Simulation summary

| Compound | Symmetry | Method | me* [m0] |
|---|---|---|---|
| thortveitite-type cobalt pyroarsenate | - | mBJ | 0.46 |
| BeCd3Se4 | I-42m | DFT (r2SCAN) | 0.13 |